First-principles data

## Al-terminated NiAl(100) with one Ni atom 1.4 Å below the surface replaced by Ge
rev-vdW-DF2 results
remark: this method missed its lab check on pure metals; the clean slab may be magnetic; metastable, as the impurity lies over 1 eV lower away from the site
reaction energy for substituting Ge for Ni, consuming solid Ge and forming ferromagnetic solid Ni: 2.24 eV

## Ir(100) slab with a single O-for-Ir substitution at 1.8 Å depth, oxygen relaxes away from the ideal site
rev-vdW-DF2 results
remark: this method missed its lab check on pure metals; the real surface reconstructs, unlike this one; metastable, as the impurity lies over 1 eV lower away from the site
O_Ir defect formation energy with chemical potentials from gas-phase H2O minus H2 for O and the elemental solid for Ir: 4.22 eV
impurity segregation energy, E(this site) − E(same site type 3.8 Å deep): -0.13 eV

## substitutional antimony impurity on a host site 3.9 Å below the stepped (10-15) face of ruthenium
RPBE on rescaled rev-vdW-DF2 geometries results
remark: the same calculation in rev-vdW-DF2 missed its lab check on pure metals
E_subst for Sb replacing Ru, with μ(Sb) = E(SbH3, gas) − (3/2)E(H2, gas) and μ(Ru) = E(solid Ru) per atom: -0.16 eV

## one substitutional zinc atom on the molybdenum sublattice 4.6 Å below the hexagonal MoSi2(10-11) surface terminated by silicon
rev-vdW-DF2 results
remark: this method missed its lab check on pure metals
Zn-for-Mo substitution energy vs. solid zinc and molybdenum: 3.33 eV

## Al in place of one Ru atom 2.1 Å below the Al/Ru-terminated RuAl(110) surface
BEEF-vdW on rescaled rev-vdW-DF2 geometries results
remark: the same calculation in rev-vdW-DF2 missed its lab check on pure metals
Al-for-Ru substitution energy vs. solid aluminum and ruthenium: -0.24 eV
impurity segregation energy, E(this site) − E(same site type 4.2 Å deep): -0.53 eV

## substitutional titanium impurity on a host site 4.0 Å below the stepped (321) face of molybdenum
BEEF-vdW on rescaled rev-vdW-DF2 geometries results
remark: the same calculation in rev-vdW-DF2 missed its lab check on pure metals
Ti-for-Mo substitution energy vs. solid titanium and molybdenum: -0.82 eV

## Si-terminated NbSi2(10-12) with one Nb atom 3.3 Å below the surface replaced by Br, bromine relaxes away from the ideal site
r2SCAN+rVV10 on rescaled rev-vdW-DF2 geometries results
remark: the same calculation in rev-vdW-DF2 missed its lab check on pure metals; a host atom moved far off its site; metastable, as a structure with a displaced host atom lies over 1 eV lower
E_sub (Br from HBr(g) − ½H2(g), Nb to Nb(s)): 5.81 eV

## Al in place of one Ni atom 3.8 Å below the Ni-terminated δ-Ni2Si(100) surface, axes b < a < c, Al relaxes off the site
rev-vdW-DF2 results
remark: this method missed its lab check on pure metals; the clean slab may be magnetic; a host atom moved far off its site
reaction energy for substituting Al for Ni, consuming solid Al and forming ferromagnetic solid Ni: 0.64 eV

## Al in place of one Rh atom 4.5 Å below the stepped Rh(211) surface
BEEF-vdW on rescaled rev-vdW-DF2 geometries results
remark: the same calculation in rev-vdW-DF2 missed its lab check on pure metals
Al-for-Rh substitution energy vs. solid aluminum and rhodium: -1.71 eV

## Rh substituting for Ta in amorphous Ta50Si20N30, mean value over the sites sampled
DFT-r2SCAN results
remark: not checked against measurements; a learned potential made the glass
substitution energy relative to bulk Rh and bulk Ta: 0.63 eV

## Mg_Si in CoSi2(111) (Si termination, depth 1.5 Å)
BEEF-vdW on rescaled rev-vdW-DF2 geometries results
remark: the same calculation in rev-vdW-DF2 missed its lab check on pure metals; the thin clean slab is slightly more stable with its upper planes slid; metastable, as the impurity lies lower away from the site
Mg-for-Si substitution energy vs. solid magnesium and silicon: 1.34 eV
impurity segregation energy, E(this site) − E(same site type 6.1 Å deep): 0.13 eV

## Ni/Si-terminated NiSi(010) with one Ni atom 3.3 Å below the surface replaced by Ru, lattice parameters b < a < c
RPBE on rescaled rev-vdW-DF2 geometries results
remark: the same calculation in rev-vdW-DF2 missed its lab check on pure metals
reaction energy for substituting Ru for Ni, consuming solid Ru and forming ferromagnetic solid Ni: -0.01 eV
impurity segregation energy, E(this site) − E(same site type 5.0 Å deep): -0.02 eV

## Si-terminated C54-TiSi2(111) with one Ti atom 1.8 Å below the surface replaced by Mo, lattice constants ordered a < b < c
r2SCAN+rVV10 on rescaled rev-vdW-DF2 geometries results
remark: the same calculation in rev-vdW-DF2 missed its lab check on pure metals; the clean surface is partly reconstructed
Mo-for-Ti substitution energy vs. solid molybdenum and titanium: 0.80 eV
impurity segregation energy, E(this site) − E(same site type 4.7 Å deep): 0.43 eV

## Br in place of one Co atom 0.2 Å below the Al/Co-terminated CoAl(110) surface, Br relaxes off the site
rev-vdW-DF2 results
remark: this method missed its lab check on pure metals
E_sub (Br from HBr(g) − ½ H2(g), Co to FM bulk Co): -1.33 eV
impurity segregation energy, E(this site) − E(same site type 4.1 Å deep): -6.77 eV

## CsCl-type RuSi(110) slab with one Ni-for-Ru substitution 2.2 Å below its Ru/Si-terminated surface
rev-vdW-DF2 results
remark: this method missed its lab check on pure metals
energy of substituting an atom from ferromagnetic solid nickel for ruthenium, with the removed atom going to solid ruthenium: 0.61 eV
impurity segregation energy, E(this site) − E(same site type 4.2 Å deep): -0.39 eV

## Ag substituting for one Al atom in the top layer of Al/Sc-terminated Al3Sc(111)
r2SCAN+rVV10 on rescaled rev-vdW-DF2 geometries results
remark: the same calculation in rev-vdW-DF2 missed its lab check on pure metals
Ag-for-Al substitution energy vs. solid silver and aluminum: 0.54 eV
impurity segregation energy, E(this site) − E(same site type 4.9 Å deep): 0.15 eV

## Ni substituting for one Al atom in the first layer of the Al(111) surface
BEEF-vdW on rescaled rev-vdW-DF2 geometries results
remark: the same calculation in rev-vdW-DF2 missed its lab check on pure metals
energy of substituting an atom from ferromagnetic solid nickel for aluminum, with the removed atom going to solid aluminum: -0.66 eV
impurity segregation energy, E(this site) − E(same site type 4.7 Å deep): 0.14 eV

## Pd(100) slab with a single W-for-Pd substitution at 1.9 Å depth
rev-vdW-DF2 results
remark: this method missed its lab check on pure metals
W-for-Pd substitution energy vs. solid tungsten and palladium: -1.65 eV
impurity segregation energy, E(this site) − E(same site type 3.9 Å deep): -0.15 eV

## P_Si in TaSi2(10-12) (Si termination, depth 4.2 Å)
RPBE on rescaled rev-vdW-DF2 geometries results
remark: the same calculation in rev-vdW-DF2 missed its lab check on pure metals
E_subst for P replacing Si, with μ(P) = E(PH3, gas) − (3/2)E(H2, gas) and μ(Si) = E(solid Si) per atom: 0.11 eV

## Ni in place of one Co atom 0.1 Å below the Co/Si-terminated CoSi(100) surface
BEEF-vdW on rescaled rev-vdW-DF2 geometries results
remark: the same calculation in rev-vdW-DF2 missed its lab check on pure metals; the clean slab may be magnetic
substitution energy (Ni taken from ferromagnetic solid Ni, Co returned to ferromagnetic solid Co): -0.32 eV

## P in place of one Mo atom 1.5 Å below the Si-terminated Mo3Si(110) surface, P relaxes off the site
rev-vdW-DF2 results
remark: this method missed its lab check on pure metals
E_subst for P replacing Mo, with μ(P) = E(PH3, gas) − (3/2)E(H2, gas) and μ(Mo) = E(solid Mo) per atom: -0.09 eV
impurity segregation energy, E(this site) − E(same site type 4.1 Å deep): -0.74 eV

## In replacing one Rh atom at a depth of 3.3 Å in Si-terminated RhSi(011) (MnP structure), lattice parameters b < a < c
r2SCAN+rVV10 on rescaled rev-vdW-DF2 geometries results
remark: the same calculation in rev-vdW-DF2 missed its lab check on pure metals; a whole plane shifted sideways, so it may depend on the slab's size
E_subst for In replacing Rh, with μ(In) = E(InH3, gas) − (3/2)E(H2, gas) and μ(Rh) = E(solid Rh) per atom: 0.64 eV

## one Ti atom filling a single Cu vacancy 3.5 Å beneath the Al-terminated (001) facet of CuAl2 (θ)
r2SCAN+rVV10 on rescaled rev-vdW-DF2 geometries results
remark: the same calculation in rev-vdW-DF2 missed its lab check on pure metals
Ti-for-Cu substitution energy vs. solid titanium and copper: 1.53 eV

## Ag in place of one Al atom 5.3 Å below the Al-terminated Al3Ta(110) surface
r2SCAN+rVV10 on rescaled rev-vdW-DF2 geometries results
remark: the same calculation in rev-vdW-DF2 missed its lab check on pure metals
Ag-for-Al substitution energy vs. solid silver and aluminum: 1.15 eV